First-principles data

Compound & Case & Method & Remark & Result \\
\hline
Si on the Cu site at the (112)[1-10] symmetric tilt grain boundary in θ-CuAl$_2$ & one solute atom per 0.83 nm² & DFT (PBEsol) & not checked against measurements & min E$_{seg}$ vs. substitutional solute in bulk CuAl$_2$ (E$_{seg}$ < 0: segregation favored) 0.20 eV \\
Al substituting for Cu at the coincidence interface of Al-terminated θ-CuAl2(001) with Ti(0001) & substituting on the most open Cu site, one antisite atom per 1.08 nm², matched at 3:15 surface cells, rotated by 15°, Ti strained by 0.1% and -3.6% & DFT (r2SCAN) & not checked against measurements; an idealized interface, with no sites tried inside the Ti; the partner has distorted; the host has moments that may be an artifact; the interface was relaxed in a higher electronic state & E$_{seg}$ relative to a substitutional site in bulk CuAl$_2$ (negative if bound) -0.35 eV \\